1. HfReSi (P-62m), relaxed using the r2SCAN functional: HSE06 + Boltzmann transport with a constant relaxation time (remark: the same calculation in r2SCAN missed its lab check on Hall coefficients for a constant mean free path; so anisotropic that a polycrystal's value can lie far from the mean) low-field ordinary Hall constant at 295 K for a field applied along the a direction (positive if hole-like) 9.68 ×10⁻¹⁰ m³/C, ordinary weak-field Hall coefficient at 295 K with the field along the c axis (negative for electron-like carriers) 14.6 ×10⁻¹⁰ m³/C, 295 K ordinary Hall coeff. (low field, avg. over directions, − for electrons, + for holes) 11.3 ×10⁻¹⁰ m³/C
2. SrPdIn2 (Cmcm), r2SCAN-optimized geometry with lattice parameters a < c < b: PBEsol + Boltzmann transport with a constant relaxation time (remark: the same calculation in r2SCAN missed its lab check on Hall coefficients for a constant mean free path) low-field ordinary Hall constant at 295 K for a field applied along the a direction (positive if hole-like) -0.142 ×10⁻¹⁰ m³/C, ordinary Hall effect (OHE) coefficient in a weak b-axis magnetic field at 295 K (negative for electrons) 4.42 ×10⁻¹⁰ m³/C, ordinary weak-field Hall coefficient at 295 K with the field along the c axis (negative for electron-like carriers) 1.36 ×10⁻¹⁰ m³/C, 295 K ordinary Hall coeff. (low field, avg. over directions, − for electrons, + for holes) 1.88 ×10⁻¹⁰ m³/C
3. YMgTl (P-62m), relaxed using the r2SCAN functional: r2SCAN with spin–orbit coupling + Boltzmann transport with a constant relaxation time (remark: the same calculation in r2SCAN missed its lab check on Hall coefficients for a constant mean free path; the mean Hall coefficient's sign depends on the scattering that is assumed; so anisotropic that a polycrystal's value can lie far from the mean) low-field ordinary Hall constant at 295 K for a field applied along the a direction (positive if hole-like) -101 ×10⁻¹⁰ m³/C, ordinary weak-field Hall coefficient at 295 K with the field along the c axis (negative for electron-like carriers) 139 ×10⁻¹⁰ m³/C, 295 K ordinary Hall coeff. (low field, avg. over directions, − for electrons, + for holes) -20.8 ×10⁻¹⁰ m³/C
4. BaTiSe3 (P63/mmc), r2SCAN structure: LAK + Boltzmann transport with a constant relaxation time (remark: the same calculation in r2SCAN missed its lab check on Hall coefficients for a constant mean free path; without dispersion, so weakly bound layers or chains may lie too far apart; its Fermi surface is small, so slight doping could change this greatly; so anisotropic that a polycrystal's value can lie far from the mean) low-field ordinary Hall constant at 295 K for a field applied along the a direction (positive if hole-like) -9.05 ×10⁻¹⁰ m³/C, ordinary weak-field Hall coefficient at 295 K with the field along the c axis (negative for electron-like carriers) 140 ×10⁻¹⁰ m³/C, 295 K ordinary Hall coeff. (low field, avg. over directions, − for electrons, + for holes) 40.8 ×10⁻¹⁰ m³/C
5. ReCoB (Pnma), r2SCAN structure, axes b < a < c: PBEsol + Boltzmann transport with a constant relaxation time (remark: the same calculation in r2SCAN missed its lab check on Hall coefficients for a constant mean free path; a component's sign depends on the scattering that is assumed; so anisotropic that a polycrystal's value can lie far from the mean) low-field ordinary Hall constant at 295 K for a field applied along the a direction (positive if hole-like) -0.500 ×10⁻¹⁰ m³/C, ordinary Hall effect (OHE) coefficient in a weak b-axis magnetic field at 295 K (negative for electrons) -4.17 ×10⁻¹⁰ m³/C, ordinary weak-field Hall coefficient at 295 K with the field along the c axis (negative for electron-like carriers) 1.12 ×10⁻¹⁰ m³/C, 295 K ordinary Hall coeff. (low field, avg. over directions, − for electrons, + for holes) -1.18 ×10⁻¹⁰ m³/C
6. hexagonal YPdAl (P-62m), relaxed using the r2SCAN functional: r2SCAN with spin–orbit coupling + Boltzmann transport with a constant relaxation time (remark: the same calculation in r2SCAN missed its lab check on Hall coefficients for a constant mean free path; may not be converged; so anisotropic that a polycrystal's value can lie far from the mean) low-field ordinary Hall constant at 295 K for a field applied along the a direction (positive if hole-like) 2.27 ×10⁻¹⁰ m³/C, ordinary weak-field Hall coefficient at 295 K with the field along the c axis (negative for electron-like carriers) 0.625 ×10⁻¹⁰ m³/C, 295 K ordinary Hall coeff. (low field, avg. over directions, − for electrons, + for holes) 1.72 ×10⁻¹⁰ m³/C
7. Lu4PdGa12 (Im-3m), relaxed using the r2SCAN functional: HSE06 + Boltzmann transport with a constant relaxation time (remark: the same calculation in r2SCAN missed its lab check on Hall coefficients for a constant mean free path) ordinary Hall effect (OHE) coefficient at 295 K (weak field, negative for electrons) 1.40 ×10⁻¹⁰ m³/C
8. D022 vanadium trialuminide, relaxed using the r2SCAN functional: LAK + Boltzmann transport with a constant mean free path (remark: the same calculation in r2SCAN missed its lab check; the mean Hall coefficient's sign depends on the scattering that is assumed) low-field ordinary Hall constant at 295 K for a field applied along the a direction (positive if hole-like) -4.89 ×10⁻¹⁰ m³/C, ordinary weak-field Hall coefficient at 295 K with the field along the c axis (negative for electron-like carriers) 46.9 ×10⁻¹⁰ m³/C, 295 K ordinary Hall coeff. (low field, avg. over directions, − for electrons, + for holes) 12.4 ×10⁻¹⁰ m³/C